1. fluorite MgF2, -3% strain applied along the [110] axis: PBE (remark: doubtful) mh* (harmonic average over directions) 2.012 mₑ
2. Sb2SeTe2, sheet, uniaxial strain of -0.75% parallel to the shortest primitive vector: PBEsol mh* (harmonic average over directions) 0.271 mₑ, ΔE vs. the undeformed cell 0.336 meV/atom, uniaxial stress (tension positive) -0.452 N/m
3. Cd2Zn2S3Se [P3m1]: r2SCAN mh* (harmonic average over directions) 0.439 mₑ, modulus of rigidity (Hill average) 22.51 GPa, E_VRH 60.38 GPa, C11 90.52 GPa, C12 48.00 GPa
4. half-Heusler NbFeBi [F-43m]: WC mh* (harmonic average over directions) 0.943 mₑ
5. Cu2PbO2 [C2/c], +1.12% shear strain between [001] and [010]: PBEsol (remark: doubtful) mh* (harmonic average over directions) 1.343 mₑ
6. InAlPAs [Pm]: LDA mh* (harmonic average over directions) 0.179 mₑ
7. K4SnS4 [P-43m], +1.5% biaxial strain in the (001) plane: RPBE (remark: doubtful) mh* (harmonic average over directions) 6.263 mₑ
8. 4H-SiC, -3.6% (0001) biaxial strain, out-of-plane dimension fixed: PBE mh* (harmonic average over directions) 0.762 mₑ; vs observed: unstrained SiC (4H, P63mc): hole mass = 1 m_e (density-of-states)